According to RPBE, Ni2FeMn (Pmmm) ((100) biaxial strain, ε = +1%) has an electronic density of states near the Fermi level (within about 0.2 eV) of 0.797 states/eV per atom, a spin polarization near EF of -49.26 % and a largest atomic spin magnetic moment of 3.288 μB. At the GGA-PBE level, Nb3TaP4 (C2/m) shows an electronic density of states near the Fermi level (within about 0.2 eV) of 0.705 states/eV per atom. At the GGA-PBEsol level, AlRhIr (Pmmm) (remark: doubtful) shows an electronic density of states near the Fermi level (within about 0.2 eV) of 1.030 states/eV per atom. According to r²SCAN, hcp Sn (P63/mmc) (started as hcp) has an electronic density of states near the Fermi level (within about 0.2 eV) of 0.495 states/eV per atom, a mean magnitude of the group velocity on the Fermi surface of 12.89 10⁵ m/s and an energy per atom referenced to the P63/mmc structure of 225.8 meV atom⁻¹. According to GGA-PBEsol, CeB3C3 (R3m) (remark: doubtful) has an electronic density of states near the Fermi level (within about 0.2 eV) of 0.534 states/eV per atom, a spin polarization near EF of 23.27 % and a largest atomic spin magnetic moment of 0.121 μB. According to GGA-PBEsol, Ni6VHf (P-6m2) has an electronic density of states near the Fermi level (within about 0.2 eV) of 0.729 states/eV per atom, a spin polarization near EF of 19.90 % and a largest atomic spin magnetic moment of 0.365 μB. At the GGA-PBEsol level, CdPbSTe (P4/mmm) shows an electronic density of states near the Fermi level (within about 0.2 eV) of 0.147 states/eV per atom. At the DFT-LDA level, RuMnV2 (P4/mmm) (at the lattice parameters of V2MnCo) shows an electronic density of states near the Fermi level (within about 0.2 eV) of 0.724 states/eV per atom and a mean magnitude of the group velocity on the Fermi surface of 3.336 10⁵ m/s. At the GGA-PBE level, LuTe (P6_3/mmc) shows an electronic density of states near the Fermi level (within about 0.2 eV) of 0.830 states/eV per atom and a mean magnitude of the group velocity on the Fermi surface of 3.874 10⁵ m/s. According to r²SCAN+rVV10, SnCuO2 (P4mm) (at p = 2 GPa) has an electronic density of states near the Fermi level (within about 0.2 eV) of 0.390 states/eV per atom and a mean magnitude of the group velocity on the Fermi surface of 3.716 10⁵ m/s. According to GGA-PBE, a freestanding sheet of WTe2 has an electronic density of states near the Fermi level (within about 0.2 eV) of 0.153 states/eV per atom. According to rev-vdW-DF2, MoHfSe2Te2 (P3m1) has an electronic density of states near the Fermi level (within about 0.2 eV) of 0.338 states/eV per atom.